DFT results

1. protonolysis reaction SnCl2(g) + HCOOH(g) → Sn(HCOO)Cl(g) + HCl(g): transition-state theory with Eckart tunneling on ωB97M-V//ωB97X-D3(BJ) (remark: this method missed its lab check on rates) base-10 logarithm of the limiting high-pressure rate constant k_∞ in cm³ molecule⁻¹ s⁻¹ at 100 °C -14.8, base-10 logarithm of the limiting high-pressure rate constant k_∞ in cm³ molecule⁻¹ s⁻¹ at 200 °C -14.7, base-10 logarithm of the limiting high-pressure rate constant k_∞ in cm³ molecule⁻¹ s⁻¹ at 300 °C -14.6, base-10 logarithm of the limiting high-pressure rate constant k_∞ in cm³ molecule⁻¹ s⁻¹ at 400 °C -14.5
2. wurtzite CdSe, Mg substitutional on Cd (Mg_Cd): r2SCAN+rVV10 net atomic charge of Mg from Bader analysis, defect charge state 0 1.65 e
3. (NH2 + H)/AlN(10-10) (one Al-NH2 bond per top Al, one N-H bond per top N), Si atom (in C3H9Si; bonded to 3 C, and to N of the surface) of the adsorbed product of the step N-H* + SiMe3(NMe2) → N-SiMe3* + HNMe2, coverage 1.08 per nm²: r2SCAN+rVV10 (remark: the product may have lower forms) length of the shortest silicon–carbon bond 1.87 Å, longest Si–C bond length 1.89 Å, Si–N bond length to the surface 1.73 Å, height along the surface normal, measured from the adsorbate-free slab's topmost heavy atom 1.6 Å
4. monoclinic (P21/c) ZrO2 with Gd on 12.5% of the cation sites, Ge on 6.25% of the cation sites and compensating vacancies on 3.12% of the O sites, stress-free, one quasi-random Zr26Gd4Ge2O62 cell: DFT-LDA orientationally averaged static dielectric constant, clamped cell 18.7, smallest principal component of the clamped static dielectric tensor 16.5, intermediate principal value of the clamped static dielectric tensor 19.0, maximum principal static dielectric constant, strain-clamped 20.5
5. amorphous InGaZnO4, hydroxyl's O at interstitial H (charge +1): r2SCAN with a full core hole (remark: such values missed their lab check; a learned potential made the glass; some sites aren't minima in HSE06; some sites include a lasting rearrangement of the glass) spectral centroid E_c of the O K-edge absorption over 528–548 eV at 1 eV broadening, calibrated using the measured ZnO peak and averaged over the 4 sites with 1 In + 1 Zn coordination 539.31 eV, spectral centroid E_c of the O K-edge absorption over 528–548 eV at 1 eV broadening, calibrated using the measured ZnO peak and averaged over the 11 sites with 1 In + 2 Zn coordination 539.48 eV, ΔE_onset at the O K absorption edge (same atom, with defect minus without), mean over 61 sites 1.87 eV, displacement of the oxygen K-edge absorption threshold energy from the same atom's defect-free value, minimum over 61 sites 1.07 eV, defect-induced shift of the O K-edge XAS onset for the same atom (highest of 61 sites) 2.80 eV, 1σ spread in the O K-edge onset shift across 61 sites 0.35 eV
6. alpha-quartz GeO2 in P3121, In on Ge's site: r2SCAN with HSE06 band edges (remark: this method missed its lab check) most positive stable charge state 3 e, lowest stable charge state -1 e
7. TiBr4 adsorbed on the clean anatase TiO2(101) surface, coverage 0.86 per nm², intact: ωB97M-V//r2SCAN+rVV10 (remark: not checked against measurements) ΔE_ads (negative means binding) -1.77 eV
8. Ge dangling bond back-bonded to three O atoms near the GeO2/Ge(001) interface, 3.6 Å into the amorphous GeO2 from interface 2: r2SCAN meta-GGA (remark: one site in one model; one charge is only metastable; the same calculation in HSE06 missed its lab check) E(0/-1) − E_V, with E_V of Ge 0.34 eV
9. reaction Al(CH3)3* → Al(CH3)2* + CH3* on Al-terminated RuAl(100) precovered with 2.8 CH3 per nm², 1.07 nm² cell: RPBE//rev-vdW-DF2 transition-state energy relative to the adsorbed reactant 0.95 eV, apparent activation energy relative to the gas-phase reactant 0.54 eV, ΔΔE_TS (covered − clean, each vs. gas phase) 0.24 eV
10. amorphous In-Ga-Zn-O (In:Ga:Zn = 1:4:1), Ga atom (neighbours O at 1.93, 1.96, 1.98 and 2.04 Å; nearest metal Ga at 2.81 Å; 1.82 Å from the defect) with the most spin in its sphere at an O vacancy (charge +1; the missing O was bonded to 1 In, 2 Ga and 1 Zn; nearest metals Ga at 1.8 Å, In at 2.3 Å, Zn at 2.7 Å, Ga at 2.8 Å and Zn at 3.2 Å): r2SCAN meta-GGA (remark: not checked against measurements; a learned potential made the glass; this method's Ga and In couplings were 30 to 70% too small in two measured radicals; the isotropic part lacks core polarization; this form is never the stable one in HSE06) isotropic hyperfine coupling a_iso of gallium-69 1806 MHz, principal hyperfine parameter A_ii(⁶⁹Ga), smallest by absolute value 1746 MHz, principal ⁶⁹Ga hyperfine coupling constant of intermediate magnitude 1749 MHz, largest-magnitude ⁶⁹Ga A-tensor principal component 1922 MHz
11. Si0.5Ge0.5(100)-(2×1) surface, each dimer atom capped by one H, etch step (*Si)GeF3 + HF(g) + H2O(g) → *SiH + GeF4(g) + H2O(g) (HF breaking the last Ge-Si back bond, with H2O as the proton's relay; once the site has reacted with 2 HF), at a site where one Ge atom starts bonded to F at 1.72, F at 1.74, F at 1.74, Si at 2.39 Å, 1.22 nm² cell: RPBE//r2SCAN+rVV10 (remark: r2SCAN+rVV10 missed its lab check on barriers; one random arrangement of the alloy) E_a from the adsorbed state 2.43 eV, transition state energy with respect to the separated reactants 2.16 eV, reverse barrier from the adsorbed products 1.00 eV
12. isolated Cs⁰–La⁰ atom pair, lowest electronic state found, relative to the separate atoms: scalar-relativistic LDA (remark: not checked against measurements) interaction energy ΔE_int at 0.35 Å 10849.1 eV, interaction energy ΔE_int at 0.4 Å 7470.5 eV, interaction energy ΔE_int at 0.45 Å 5328.5 eV, interaction energy ΔE_int at 0.5 Å 3801.4 eV, interaction energy ΔE_int at 0.6 Å 2074.0 eV, interaction energy ΔE_int at 0.7 Å 1259.3 eV
13. monoclinic HfO2 in P2_1/c, monoclinic, Au substitutional on Hf (Au_Hf), net spin 1 μB at charge -4 and 0 μB at charge -5: HSE06 hybrid DFT (remark: it has rearranged away from the named sites; one charge is never the lowest (negative U); an unsure charge correction; the host also self-traps holes; such energies were too low in their lab check) vertical emission energy for radiative hole capture at charge state -5 3.05 eV, vertical photoionization energy for hole emission from charge state -4 5.67 eV
14. elementary step SiH3F* → SiH3* + F* at the Co/Si-terminated (100) surface of CoSi: rev-vdW-DF2 (remark: the saddle has no imaginary mode on a rigid slab; it probably has a faster way to split) F–Si distance in the transition state, breaking bond 2.12 Å, q_ads(TS), net Bader charge -0.52 e, ZPE difference between transition state and initial state -0.02 eV
15. Al3Zr in Pm-3m, Cl on Zr's site: r2SCAN meta-GGA (remark: not checked against measurements) formation energy relative to the most stable Cl site in the extreme Al-rich limit, where a native defect has zero formation energy 0.00 eV, formation energy relative to the most stable Cl site in the extreme Zr-rich limit, where a native defect has zero formation energy 0.62 eV, formation energy relative to the most stable Cl site, at the midpoint of the chemical potential range 0.00 eV
16. MoCoB in Pnma, orthorhombic, r2SCAN structure, axes b < a < c: LAK mean Fermi velocity v_F 2.82 ×10⁵ m/s
17. corundum (Al2O3), Ga substitutional on Al (Ga_Al), charge -2, Ga relaxed off the site: HSE06 (partly with r2SCAN force constants) + T-matrix (remark: not checked against measurements; the defect's scattering is probably a little low; a weak resonance can come from the cell's size) resonance frequency for phonon scattering 3.2 THz
18. non-crystalline SiO2 with 4.1 surface OH groups per square nanometer, reaction O-[C4H12NSi]* + Ti(NMe2)4 → O-Ti(NMe2)3* + [C4H12NSi]NMe2 (Ti(NMe2)4 = tetrakis(dimethylamido)titanium) at a full inhibitor layer of bis(dimethylamino)dimethylsilane (bound by SiMe2(NMe2)2 + H* → SiC4H12N* + C2H7N; 2.1 per nm²), less one molecule per cell,, 1.45 nm² cell, gas at 10 Pa: transition-state theory on HSE06-D3(BJ)//r2SCAN+rVV10 (remark: not checked against measurements; a higher saddle may lie on the way; an unconfirmed saddle; one patch of a glass that a learned potential made; the reference layer relaxed to a lower form; the slab has a lower form; with estimated vibrations) log10 of the rate constant from the adsorbed state in s⁻¹ at 250 °C -4.4
19. Cl⁻ + SnF3⁺ ion-pair channel of gas-phase SnF3Cl under electron impact: PBE0-D3(BJ)//ωB97X-D3(BJ) (remark: not checked against measurements) E_th (thermochemical, 0 K) 10.13 eV
20. the reaction BH3* → BH2* + H* on Mo(110) precovered with 2.9 (CH3)3CN per nm², 1.75 nm² cell: r2SCAN+rVV10//rev-vdW-DF2 (remark: the same calculation in rev-vdW-DF2 missed its lab check on clean surfaces' barriers; the barrier may be too high, as the path starts above the reactants' lowest state; any barrier to entering the layer is left out) apparent activation energy relative to the gas-phase reactant -2.66 eV
21. beta-Si3N4, interstitial Fe (Fe_i), charge +2, spin 2, about Ci symmetry, nucleus: Si with 4 N at 1.70 to 1.77 Å, 2.83 Å from the atom with the most spin, mean of 2 alike, the lower in isotropic coupling's size of 2 such: r2SCAN on HSE06 geometries Voronoi spin population of the atom -0.003 electrons
22. bare Ru(0001), reaction Ru(EtCp)2 → C14H17Ru* + H* (by C-H scission; Ru(EtCp)2 = bis(ethylcyclopentadienyl)ruthenium) at a full inhibitor layer of ethanol (bound by EtOH → C2H5O* + ½ H2; 5.7 per nm²), 1.57 nm² cell, gas at 10 Pa: transition-state theory on rev-vdW-DF2//r2SCAN+rVV10 (remark: not checked against measurements; the inhibitors move aside, over an unknown barrier; with estimated vibrations) Arrhenius activation energy referenced to the adsorbed state at 250 °C 1.27 eV, log10 of the rate constant from the adsorbed state in s⁻¹ at 250 °C 0.6, base-10 logarithm of the reverse rate coefficient in s⁻¹ at 250 °C 5.5, base-10 logarithm of the reactive sticking coefficient, 250 °C -13.4
23. gas-phase dissociative ionization e⁻ + WCl5(OEt) → WCl5⁺ + OEt + 2 e⁻: ωB97M-V//ωB97X-D3(BJ) (remark: not checked against measurements; a structure keeps a stray imaginary mode) E_th (thermochemical, 0 K) 11.41 eV
24. Na2Li5Sn4 in R-3m, rhombohedral, r2SCAN structure: HSE06 + Boltzmann transport with a constant mean free path (remark: the same calculation in r2SCAN missed its lab check; so anisotropic that a polycrystal's value can lie far from the mean; numerically unsure, as it hardly conducts in one direction) weak-field ordinary Hall coefficient at 295 K with the magnetic field along the a axis -2.89 ×10⁻¹⁰ m³/C, ordinary weak-field Hall coefficient at 295 K with the field along the c axis (negative for electron-like carriers) -5.35 ×10⁻¹⁰ m³/C, ordinary R_H at 295 K (low-field limit, directional average, negative if electron-like) -3.71 ×10⁻¹⁰ m³/C
25. elementary step CH2CHCHC* → CHCHCHC* + H* at the Al/Ir-terminated (110) surface of IrAl: rev-vdW-DF2 C–H distance in the transition state, breaking bond 1.39 Å, imaginary frequency of the transition state (magnitude, rigid slab) 704 cm⁻¹, q_ads(TS), net Bader charge -1.28 e, ZPE difference between transition state and initial state -0.17 eV
26. (0001)-oriented wurtzite ZnO with a hydroxyl-terminated surface carrying 5.6 bridged OH groups/nm², inhibitor layer of butanethiol (bound by BuSH + OH* → C4H9S* + H2O), 1.44 nm² cell: optB88-vdW//r2SCAN+rVV10 (remark: r2SCAN+rVV10 missed its lab check on layers' densities and losses) incremental reaction energy per molecule from 0 to 0.7 molecules per nm² -0.76 eV, incremental reaction energy per molecule from 0.7 to 1.4 molecules per nm² -0.84 eV, incremental reaction energy per molecule from 1.4 to 2.1 molecules per nm² -1.00 eV, incremental reaction energy per molecule from 2.1 to 2.8 molecules per nm² -0.98 eV, incremental reaction energy per molecule from 2.8 to 3.5 molecules per nm² -0.69 eV, incremental reaction energy per molecule from 3.5 to 4.2 molecules per nm² -1.18 eV
27. wurtzite AlN co-doped with Zn (4.17% of cation sites) and Ti (4.17% of cation sites), stress-free, one quasi-random Al44Zn2Ti2N48 cell: HSE06 on r2SCAN+rVV10 geometries (remark: this method missed its lab check) calculated band gap E_g (counting any defect levels) 4.2 eV
28. V_O with 2 N substituting for 2 adjacent O, near the amorphous SiO2/amorphous InGaZnO4 interface, 0.8 Å into the amorphous InGaZnO4 from interface 1: HSE06 hybrid DFT (remark: one site in one model; shallow levels aren't counted; includes a wider rearrangement of the stack) thermodynamically stable charge state with E_F at the valence band maximum of amorphous InGaZnO4 4 e, defect charge state with the Fermi level at the conduction band edge of amorphous InGaZnO4 0.00 e
29. cleavage of adsorbed SiHI into adsorbed SiH and one I adatom on the Si-terminated (021) face of TiSi2 in the C49 structure (lattice constants ordered a < c < b): rev-vdW-DF2 (remark: this method missed its lab check) transition-state energy relative to the adsorbed reactant 0.12 eV
30. ZnS in F-43m, perfect 60° dislocation, Burgers vector 1/2⟨110⟩, line along ⟨110⟩, glide plane (111), core structure: glide set, with a 5/7 ring and a single period, dipole array with cores 19 Å apart: r2SCAN meta-GGA (remark: not checked against measurements) shortest Zn-S bond length at the Zn core 2.27 Å, max. Zn-S bond length, Zn core 2.55 Å, Zn–Zn bond distance in the Zn core 2.31 Å
31. the (21-34) twin boundary in WC-type TaN: r2SCAN meta-GGA (remark: a lower structure may exist) maximum interstitial hole radius (hole center to nearest nucleus) 2.23 Å
32. an adlayer of N(CH3)2 on Ni-terminated δ-Ni2Si(100) (axes b < a < c), 1.05 nm² cell: r2SCAN+rVV10//rev-vdW-DF2 (remark: not checked against measurements; the surface itself rearranges; a forced packing, past saturation; may be too high, as it was run without spin) mean energy of formation per adspecies at a surface density of 7.6 nm⁻², relative to CH4(g), NH3(g) and H2(g) 2.67 eV